- Sn_Si defect 0.5 Å beneath the Si/Ti-terminated (131) surface of C54 TiSi2, cell edges a₀ < b₀ < c₀: rev-vdW-DF2 signed vertical distance of Sn above the clean slab's top atoms -0.07 Å, Δr(Sn) relative to the lattice site 0.48 Å, distance between Sn and the closest Si atom 2.64 Å, distance between Sn and the closest Ti atom 2.72 Å, Sn Bader charge -0.17 e, largest shift in a host atom's position 0.32 Å